GGA-PBEsol gives HfNb2VO8 [Cmmm] (+1.6% uniaxial strain along [001]) a net magnetic moment of 0.24 μB/atom. r²SCAN predicts that orthorhombic ScV3FeO8 [Cmc21] has a net magnetic moment of 0.18 μB/atom.